Simulation summary

In0.1875Al0.125Ga0.6875As0.875Sb0.125/Al0.25Ga0.75As on GaAs(001) by HSE06+SOC -> CBO (Al0.25Ga0.75As − In0.1875Al0.125Ga0.6875As0.875Sb0.125) 0.248 eV, VBO (In0.1875Al0.125Ga0.6875As0.875Sb0.125 − Al0.25Ga0.75As) 0.376 eV, calculated band gap E_g of In0.1875Al0.125Ga0.6875As0.875Sb0.125 1.00 eV, calculated band gap E_g of Al0.25Ga0.75As 1.62 eV
Al0.6875Ga0.3125As0.0625P0.8125Sb0.125/In0.0625Al0.4375Ga0.5P grown on GaAs(001) by HSE06+SOC -> CBO (In0.0625Al0.4375Ga0.5P − Al0.6875Ga0.3125As0.0625P0.8125Sb0.125) 0.0458 eV, VBO (Al0.6875Ga0.3125As0.0625P0.8125Sb0.125 − In0.0625Al0.4375Ga0.5P) 0.158 eV, calculated band gap E_g of Al0.6875Ga0.3125As0.0625P0.8125Sb0.125 1.64 eV, calculated band gap E_g of In0.0625Al0.4375Ga0.5P 1.85 eV
Si/SiGe (3.125% Ge) grown on Ge(001) by HSE06+SOC -> CBO (Si0.96875Ge0.03125 − Si) 0.0216 eV, VBO (Si − Si0.96875Ge0.03125) -0.0302 eV, calculated band gap E_g of Si 0.469 eV, calculated band gap E_g of Si0.96875Ge0.03125 0.460 eV
KNb0.75Sb0.25O3/BaTiO3 grown on BaTiO3(001) by a dielectric-dependent hybrid+SOC (remark: this method failed a lab check: barrier for electrons) -> CBO (BaTiO3 − KNb0.75Sb0.25O3) 0.364 eV
CaHfO3/Y0.5Bi0.5ScO3 grown on Y0.5Bi0.5ScO3(001) by a dielectric-dependent hybrid+SOC (remark: this method failed a lab check: barrier for electrons) -> CBO (Y0.5Bi0.5ScO3 − CaHfO3) -1.13 eV
GaAsP (56.25% P)/AlGaAs (18.75% Al) grown on GaAs(001) by HSE06+SOC -> CBO (Al0.1875Ga0.8125As − GaAs0.4375P0.5625) -0.128 eV, VBO (GaAs0.4375P0.5625 − Al0.1875Ga0.8125As) -0.0483 eV, calculated band gap E_g of GaAs0.4375P0.5625 1.71 eV, calculated band gap E_g of Al0.1875Ga0.8125As 1.53 eV
SiGe (96.875% Ge)/SiGe (87.5% Ge) grown on Si0.75Ge0.25(110) by HSE06+SOC -> CBO (Si0.125Ge0.875 − Si0.03125Ge0.96875) -0.0198 eV, VBO (Si0.03125Ge0.96875 − Si0.125Ge0.875) 0.0979 eV, calculated band gap E_g of Si0.03125Ge0.96875 0.471 eV, calculated band gap E_g of Si0.125Ge0.875 0.549 eV
Al0.6875Ga0.3125Sb/In0.375Al0.625Sb on Al0.8125Ga0.1875Sb(001) by HSE06+SOC -> CBO (In0.375Al0.625Sb − Al0.6875Ga0.3125Sb) 0.00599 eV, VBO (Al0.6875Ga0.3125Sb − In0.375Al0.625Sb) -0.129 eV, calculated band gap E_g of Al0.6875Ga0.3125Sb 1.36 eV, calculated band gap E_g of In0.375Al0.625Sb 1.24 eV
Ba0.5Pb0.5Zr0.75Hf0.25O3/PbSnO3 grown on SrHfO3(001) by a dielectric-dependent hybrid+SOC (remark: this method failed a lab check: barrier for electrons) -> CBO (PbSnO3 − Ba0.5Pb0.5Zr0.75Hf0.25O3) -1.13 eV
Zn0.25Mg0.75Se/Hg0.125Cd0.875S on InP(001) by HSE06+SOC -> CBO (Hg0.125Cd0.875S − Zn0.25Mg0.75Se) -1.16 eV, VBO (Zn0.25Mg0.75Se − Hg0.125Cd0.875S) -0.111 eV, calculated band gap E_g of Zn0.25Mg0.75Se 3.11 eV, calculated band gap E_g of Hg0.125Cd0.875S 1.84 eV
InAs/AlAs grown on In0.482Al0.518As(001) by HSE06+SOC -> CBO (AlAs − InAs) 0.791 eV, VBO (InAs − AlAs) 0.557 eV, calculated band gap E_g of InAs 0.317 eV, calculated band gap E_g of AlAs 1.67 eV
In0.3125Ga0.6875Sb/In0.375Al0.625Sb on InAs0.375Sb0.625(001) by HSE06+SOC (remark: a layer has next to no gap) -> CBO (In0.375Al0.625Sb − In0.3125Ga0.6875Sb) 0.750 eV, VBO (In0.3125Ga0.6875Sb − In0.375Al0.625Sb) 0.324 eV, calculated band gap E_g of In0.3125Ga0.6875Sb 0.0412 eV, calculated band gap E_g of In0.375Al0.625Sb 1.12 eV
Al0.125Ga0.875As/In0.375Ga0.625As0.4375P0.5625 on GaAs(001) by HSE06+SOC -> CBO (In0.375Ga0.625As0.4375P0.5625 − Al0.125Ga0.875As) -0.0763 eV, VBO (Al0.125Ga0.875As − In0.375Ga0.625As0.4375P0.5625) 0.113 eV, calculated band gap E_g of Al0.125Ga0.875As 1.44 eV, calculated band gap E_g of In0.375Ga0.625As0.4375P0.5625 1.48 eV
In0.125Al0.3125Ga0.5625As/AlAs grown on GaAs(001) by HSE06+SOC -> CBO (AlAs − In0.125Al0.3125Ga0.5625As) -0.0637 eV, VBO (In0.125Al0.3125Ga0.5625As − AlAs) 0.465 eV, calculated band gap E_g of In0.125Al0.3125Ga0.5625As 1.57 eV, calculated band gap E_g of AlAs 1.97 eV
GaAsSb (75% Sb)/Al0.4375Ga0.5625As0.5Sb0.5 grown on GaAs0.25Sb0.75(001) by HSE06+SOC -> CBO (Al0.4375Ga0.5625As0.5Sb0.5 − GaAs0.25Sb0.75) 0.265 eV, VBO (GaAs0.25Sb0.75 − Al0.4375Ga0.5625As0.5Sb0.5) 0.313 eV, calculated band gap E_g of GaAs0.25Sb0.75 0.570 eV, calculated band gap E_g of Al0.4375Ga0.5625As0.5Sb0.5 1.15 eV
GaAs/Al0.25Ga0.75As0.9375Sb0.0625 on GaAs(001) by HSE06+SOC -> CBO (Al0.25Ga0.75As0.9375Sb0.0625 − GaAs) 0.165 eV, VBO (GaAs − Al0.25Ga0.75As0.9375Sb0.0625) 0.0192 eV, calculated band gap E_g of GaAs 1.30 eV, calculated band gap E_g of Al0.25Ga0.75As0.9375Sb0.0625 1.49 eV
AlGaN (18.75% Al)/AlGaN (31.25% Al) grown on GaN(0001) by HSE06+SOC -> CBO (Al0.3125Ga0.6875N − Al0.1875Ga0.8125N) 0.141 eV, calculated band gap E_g of Al0.1875Ga0.8125N 3.57 eV, calculated band gap E_g of Al0.3125Ga0.6875N 3.80 eV
InGaAs (50% In)/In0.5Ga0.5As0.875Sb0.125 grown on InP(001) by HSE06+SOC -> CBO (In0.5Ga0.5As0.875Sb0.125 − In0.5Ga0.5As) -0.0206 eV, VBO (In0.5Ga0.5As − In0.5Ga0.5As0.875Sb0.125) -0.173 eV, calculated band gap E_g of In0.5Ga0.5As 0.652 eV, calculated band gap E_g of In0.5Ga0.5As0.875Sb0.125 0.458 eV
AlAsP (62.5% P)/GaAsP (62.5% P) grown on GaP(001) by HSE06+SOC -> CBO (GaAs0.375P0.625 − AlAs0.375P0.625) 0.574 eV, VBO (AlAs0.375P0.625 − GaAs0.375P0.625) -0.589 eV, calculated band gap E_g of AlAs0.375P0.625 1.90 eV, calculated band gap E_g of GaAs0.375P0.625 1.89 eV
InGaAs (31.25% In)/In0.375Al0.5625Ga0.0625As grown on InP(001) by HSE06+SOC -> CBO (In0.375Al0.5625Ga0.0625As − In0.3125Ga0.6875As) 0.559 eV, VBO (In0.3125Ga0.6875As − In0.375Al0.5625Ga0.0625As) 0.332 eV, calculated band gap E_g of In0.3125Ga0.6875As 0.589 eV, calculated band gap E_g of In0.375Al0.5625Ga0.0625As 1.48 eV
Si0.125Ge0.875/In0.0625Al0.0625Ga0.875As on GaAs(110) by HSE06+SOC (remark: this method failed a lab check: barrier for electrons) -> CBO (In0.0625Al0.0625Ga0.875As − Si0.125Ge0.875) -0.000649 eV
Zn0.875Mg0.125Se0.25Te0.75/CdMgS (87.5% Cd) grown on InP(001) by HSE06+SOC -> CBO (Cd0.875Mg0.125S − Zn0.875Mg0.125Se0.25Te0.75) -0.962 eV, VBO (Zn0.875Mg0.125Se0.25Te0.75 − Cd0.875Mg0.125S) 1.36 eV, calculated band gap E_g of Zn0.875Mg0.125Se0.25Te0.75 1.91 eV, calculated band gap E_g of Cd0.875Mg0.125S 2.31 eV
β-Ga2O3/β-Al0.75In0.25GaO3 grown on β-Ga2O3(010) by a dielectric-dependent hybrid+SOC -> CBO (β-Al0.75In0.25GaO3 − β-Ga2O3) 0.518 eV, calculated band gap E_g of β-Ga2O3 5.04 eV, calculated band gap E_g of β-Al0.75In0.25GaO3 5.54 eV
In0.4375Al0.5625As0.5Sb0.5/InAs grown on GaSb(110) by HSE06+SOC -> CBO (InAs − In0.4375Al0.5625As0.5Sb0.5) -0.938 eV, VBO (In0.4375Al0.5625As0.5Sb0.5 − InAs) 0.113 eV, calculated band gap E_g of In0.4375Al0.5625As0.5Sb0.5 1.08 eV, calculated band gap E_g of InAs 0.253 eV
SiSn (12.5% Sn)/SiGe (25% Ge) grown on Si(001) by HSE06+SOC -> CBO (Si0.75Ge0.25 − Si0.875Sn0.125) 0.109 eV, VBO (Si0.875Sn0.125 − Si0.75Ge0.25) 0.227 eV, calculated band gap E_g of Si0.875Sn0.125 0.600 eV, calculated band gap E_g of Si0.75Ge0.25 0.935 eV
CdMgTe (31.25% Cd)/InAlSb (81.25% In) grown on Cd0.3125Mg0.6875Te(110) by HSE06+SOC (remark: this method failed a lab check: barrier for electrons) -> CBO (In0.8125Al0.1875Sb − Cd0.3125Mg0.6875Te) -0.780 eV
InAlN (6.25% In)/AlN grown on AlN(0001) by HSE06+SOC -> CBO (AlN − In0.0625Al0.9375N) 0.481 eV, calculated band gap E_g of In0.0625Al0.9375N 4.97 eV, calculated band gap E_g of AlN 5.64 eV
KTaO3/YInO3 grown on YInO3(001) by a dielectric-dependent hybrid+SOC (remark: this method failed a lab check: barrier for electrons) -> CBO (YInO3 − KTaO3) 1.21 eV
SrTiO3/CaSnO3 grown on SrTiO3(001) by a dielectric-dependent hybrid+SOC (remark: this method failed a lab check: barrier for electrons) -> CBO (CaSnO3 − SrTiO3) 0.633 eV
ZnSe/Zn0.4375Mg0.5625S0.6875Te0.3125 grown on Zn0.25Mg0.75S(110) by HSE06+SOC -> CBO (Zn0.4375Mg0.5625S0.6875Te0.3125 − ZnSe) 0.207 eV, VBO (ZnSe − Zn0.4375Mg0.5625S0.6875Te0.3125) -0.122 eV, calculated band gap E_g of ZnSe 2.34 eV, calculated band gap E_g of Zn0.4375Mg0.5625S0.6875Te0.3125 2.43 eV
LaAl0.25In0.75O3/CaZr0.25Ti0.75O3 grown on K0.5Ag0.5NbO3(001) by a dielectric-dependent hybrid+SOC (remark: this method failed a lab check: barrier for electrons) -> CBO (CaZr0.25Ti0.75O3 − LaAl0.25In0.75O3) -1.76 eV
Si/SiSn (12.5% Sn) grown on Si(110) by HSE06+SOC -> CBO (Si0.875Sn0.125 − Si) -0.227 eV, VBO (Si − Si0.875Sn0.125) -0.526 eV, calculated band gap E_g of Si 1.12 eV, calculated band gap E_g of Si0.875Sn0.125 0.370 eV